Simulation summary

## GaSb (F-43m) at a substitutional Mg doping level of 5.5×10²⁰ cm⁻³ (Ga-site dopant fraction x = 3.12%), periodic array of neutral dopants, at the undoped r2SCAN+rVV10 lattice, no spin-orbit coupling
LAK on r2SCAN geometries results
remark: the same calculation in HSE06 missed its lab check
calculated change in the gap between the host-like VBM and CBM on doping: 0.011 eV

## heavily beryllium-doped BP (F-43m, 1.3×10²¹ dopant atoms/cm³ on 3.12% of the boron sites), periodic array of neutral dopants, at the undoped r2SCAN lattice, no spin-orbit coupling
TASK on r2SCAN geometries results
remark: the same calculation in HSE06 missed its lab check
calculated change in the gap between the host-like VBM and CBM on doping: -0.068 eV

## heavily thallium-doped GaAs (F-43m, 1.4×10²¹ dopant atoms/cm³ on 6.25% of the gallium sites), periodic array of neutral dopants, at the undoped r2SCAN lattice, no spin-orbit coupling
HSE06 on r2SCAN geometries results
remark: this method missed its lab check
calculated change in the gap between the host-like VBM and CBM on doping: -0.078 eV

## 2H-MoTe2 (P63/mmc) with a substitutional W_Mo density of 5.4×10²⁰ cm⁻³ (4.17% of the Mo sublattice), bulk layered crystal, periodic array of neutral dopants, at the undoped r2SCAN+rVV10 lattice, no spin-orbit coupling
HSE06 on r2SCAN+rVV10 geometries results
remark: this method missed its lab check
calculated change in the gap between the host-like VBM and CBM on doping: 0.004 eV

## GaSb (F-43m) at a substitutional C doping level of 2.7×10²⁰ cm⁻³ (Sb-site dopant fraction x = 1.56%), periodic array of neutral dopants, at the undoped r2SCAN+rVV10 lattice, no spin-orbit coupling
DFT-r2SCAN results
remark: the same calculation in HSE06 missed its lab check
calculated change in the gap between the host-like VBM and CBM on doping: -0.105 eV

## diamond (Fd-3m) with 1.56% of the C atoms replaced by As (2.8×10²¹ cm⁻³), periodic array of neutral dopants, at the undoped r2SCAN lattice, no spin-orbit coupling
DFT-r2SCAN results
remark: the same calculation in HSE06 missed its lab check
calculated change in the gap between the host-like VBM and CBM on doping: -0.209 eV

## AlSb (F-43m) at a substitutional Cd doping level of 5.4×10²⁰ cm⁻³ (Al-site dopant fraction x = 3.12%), periodic array of neutral dopants, at the undoped r2SCAN+rVV10 lattice, no spin-orbit coupling
HSE06 on r2SCAN geometries results
remark: this method missed its lab check
calculated change in the gap between the host-like VBM and CBM on doping: -0.076 eV

## InAlP2 (P-4m2) with Sn on 12.5% of the Al sites (1.4×10²¹ cm⁻³), ordered alloy, periodic array of neutral dopants, at the undoped r2SCAN lattice, no spin-orbit coupling
DFT-r2SCAN results
remark: not checked against measurements; its carriers are neither clearly free nor bound
calculated change in the gap between the host-like VBM and CBM on doping: -0.018 eV

## Te-doped Si3Ge (P-4m2, 3.12% of Ge sites substituted, 3.8×10²⁰ cm⁻³), ordered alloy, periodic array of neutral dopants, at the undoped r2SCAN lattice, no spin-orbit coupling
DFT-r2SCAN results
remark: the same calculation in HSE06 missed its lab check
calculated change in the gap between the host-like VBM and CBM on doping: -0.203 eV

## Zn2SnO4 (P4122), with 12.5% of Sn replaced by Mo (1.5 × 10^21 cm^-3), periodic array of neutral dopants, at the undoped r2SCAN lattice, no spin-orbit coupling
TASK on r2SCAN geometries results
remark: not checked against measurements; other states lie between the host-like edges
calculated change in the gap between the host-like VBM and CBM on doping: 0.180 eV

## cubic SrTiO3 (Pm-3m) with a 2.08% H fraction on the O sublattice (1.0×10²¹ cm⁻³), periodic array of neutral dopants, at the undoped r2SCAN lattice, no spin-orbit coupling
HSE06 on r2SCAN geometries results
remark: this method missed its lab check
calculated change in the gap between the host-like VBM and CBM on doping: 0.124 eV

## InSb (F-43m) with Mg on 1.56% of the In sites (2.3×10²⁰ cm⁻³), periodic array of neutral dopants, at the undoped r2SCAN+rVV10 lattice, no spin-orbit coupling
TASK on r2SCAN geometries results
remark: the same calculation in HSE06 missed its lab check
calculated change in the gap between the host-like VBM and CBM on doping: 0.037 eV

## P63mc phase of AlN incorporating 1.3×10²¹ Bi atoms per cm³ in place of 2.78% of its N atoms, periodic array of neutral dopants, at the undoped r2SCAN lattice, no spin-orbit coupling
TASK on r2SCAN geometries results
remark: the same calculation in HSE06 missed its lab check; other states lie between the host-like edges
calculated change in the gap between the host-like VBM and CBM on doping: 0.018 eV

## heavily bromine-doped ZnSe (F-43m, 1.4×10²¹ dopant atoms/cm³ on 6.25% of the selenium sites), periodic array of neutral dopants, at the undoped r2SCAN lattice, no spin-orbit coupling
LAK on r2SCAN geometries results
remark: the same calculation in HSE06 missed its lab check
calculated change in the gap between the host-like VBM and CBM on doping: -0.006 eV

## GaP (F-43m) at a substitutional Te doping level of 7.7×10²⁰ cm⁻³ (P-site dopant fraction x = 3.12%), periodic array of neutral dopants, at the undoped r2SCAN lattice, no spin-orbit coupling
HSE06 on r2SCAN geometries results
remark: this method missed its lab check
calculated change in the gap between the host-like VBM and CBM on doping: -0.069 eV

## InAlP2 (P-4m2) with Be on 12.5% of the In sites (1.4×10²¹ cm⁻³), ordered alloy, periodic array of neutral dopants, at the undoped r2SCAN lattice, no spin-orbit coupling
HSE06 on r2SCAN geometries results
remark: this method missed its lab check
calculated change in the gap between the host-like VBM and CBM on doping: -0.025 eV

## AlP (F-43m) at a substitutional Mg doping level of 3.8×10²⁰ cm⁻³ (Al-site dopant fraction x = 1.56%), periodic array of neutral dopants, at the undoped r2SCAN lattice, no spin-orbit coupling
DFT-r2SCAN results
remark: the same calculation in HSE06 missed its lab check
calculated change in the gap between the host-like VBM and CBM on doping: -0.042 eV

## ZnO (space group P63mc) with 1.39% Nb occupancy of the Zn sites (5.9×10²⁰ Nb atoms per cm³), periodic array of neutral dopants, at the undoped r2SCAN lattice, site symmetry m, no spin-orbit coupling
LAK on r2SCAN geometries results
remark: the same calculation in HSE06 missed its lab check; another form is close in energy, and other methods may prefer it
calculated change in the gap between the host-like VBM and CBM on doping: -0.005 eV

## diamond-cubic Ge (Fd-3m) with 3.12% of its atoms replaced by Ti (1.4×10²¹ cm⁻³), periodic array of neutral dopants, at the undoped r2SCAN lattice, no spin-orbit coupling, conduction band edge taken at L
TASK on r2SCAN geometries results
remark: the same calculation in HSE06 missed its lab check; other states lie between the host-like edges; the band edge that is followed isn't the host's outermost in this method
calculated change in the gap between the host-like VBM and CBM on doping: 0.410 eV

## 2H-WSe2 (P63/mmc) with a substitutional S_Se density of 3.2×10²⁰ cm⁻³ (1% of the Se sublattice), bulk layered crystal, periodic array of neutral dopants, at the undoped r2SCAN+rVV10 lattice, no spin-orbit coupling
TASK on r2SCAN+rVV10 geometries results
remark: the same calculation in HSE06 missed its lab check
calculated change in the gap between the host-like VBM and CBM on doping: 0.001 eV

## Zn2SnO4 (P4122) doped with Cl on 1.56% of the O sites (7.7×10²⁰ cm⁻³), periodic array of neutral dopants, site beside 3 Zn and 1 Sn, at the undoped r2SCAN lattice, no spin-orbit coupling
DFT-r2SCAN results
remark: the same calculation in HSE06 missed its lab check
calculated change in the gap between the host-like VBM and CBM on doping: 0.017 eV

## GaAlAs2 (P-4m2) with Cd on 6.25% of the Ga sites (6.8×10²⁰ cm⁻³), ordered alloy, periodic array of neutral dopants, at the undoped r2SCAN lattice, no spin-orbit coupling
TASK on r2SCAN geometries results
remark: the same calculation in HSE06 missed its lab check
calculated change in the gap between the host-like VBM and CBM on doping: -0.053 eV

## GaP (F-43m) at a substitutional Zn doping level of 7.7×10²⁰ cm⁻³ (Ga-site dopant fraction x = 3.12%), periodic array of neutral dopants, at the undoped r2SCAN lattice, no spin-orbit coupling
TASK on r2SCAN geometries results
remark: the same calculation in HSE06 missed its lab check
calculated change in the gap between the host-like VBM and CBM on doping: -0.035 eV

## CdTe (F-43m) at a substitutional As doping level of 2.3×10²⁰ cm⁻³ (Te-site dopant fraction x = 1.56%), periodic array of neutral dopants, at the undoped r2SCAN+rVV10 lattice, no spin-orbit coupling
DFT-r2SCAN results
remark: the same calculation in HSE06 missed its lab check
calculated change in the gap between the host-like VBM and CBM on doping: -0.043 eV